- WMoAl10 (space group P312): r²SCAN+rVV10 calculated energy gap 0.00 eV
- Hf4CN (space group I-4m2): hybrid DFT (HSE06) calculated energy gap 0.00 eV
- MgSrF2 (space group R-3m): hybrid DFT (HSE06) calculated energy gap 0.00 eV
- Y3Rh2Ag (space group P4/mmm), under biaxial strain of +1.5% in the (001) plane: hybrid DFT (HSE06) calculated energy gap 0.00 eV
- Sn2Hg2ZnS5 (space group I-4m2): SCAN+rVV10 calculated energy gap 0.27 eV
- PbZnSeTe (space group R3m): DFT (PBEsol) calculated energy gap 0.57 eV
- Sn7Si (space group R3m): DFT-LDA calculated energy gap 0.00 eV
- LiHgBr3 (space group C2/m): r²SCAN+D3(BJ) calculated energy gap 2.30 eV
- Li3BrICl (space group Cc), under biaxial strain of +0.75% in the (100) plane: GW (G0W0@r²SCAN) calculated energy gap 7.02 eV
- RbNaCdF6 (space group P312): DFT-LDA (remark: doubtful: it relaxed to a cell whose proportions differ from the given one's by over 8%) calculated energy gap 0.00 eV
- SrMgSi (space group F-43m): hybrid DFT (HSE06) calculated energy gap 1.32 eV
- CaClI (space group C2/m), -1.5% uniaxial strain along [001]: PBEsol+D3 calculated energy gap 3.98 eV
- CaGa2O4 (space group Fd-3m): HSE03 calculated energy gap 4.29 eV
- NbRhCo2 (space group P4/mmm): hybrid DFT (HSE06) calculated energy gap 0.00 eV
- RuNiCu (space group P3m1): DFT (PBEsol) calculated energy gap 0.00 eV
- HfMoB2 (space group Amm2): DFT-LDA calculated energy gap 0.00 eV
- Ca6Bi3IBr2 (space group C2/m): hybrid DFT (HSE06) calculated energy gap 1.33 eV
- AuNO2F6 (space group P2/m), at 1.5 GPa: B3LYP calculated energy gap 4.26 eV
- Ba2IrNiO6 (space group I4/mmm), lattice parameters set to Sr2IrNiO6 values: DFT (r2SCAN) calculated energy gap 0.60 eV
- AuLaO2 (space group R-3m), lattice parameters set to AgLaO2 values: DFT (PBEsol) calculated energy gap 2.71 eV
- CdAlSbSe (space group R3m): hybrid DFT (HSE06) calculated energy gap 1.23 eV
- Cu2Ga3 (space group P-3m1), +2.25% [0001] uniaxial strain: r²SCAN+D3(BJ) calculated energy gap 0.00 eV
- RbSiH2 (space group C2), under biaxial strain of +2% in the (100) plane: hybrid DFT (HSE06) calculated energy gap 2.87 eV
- KAgCu2Br4 (space group I222): DFT (r2SCAN) calculated energy gap 2.00 eV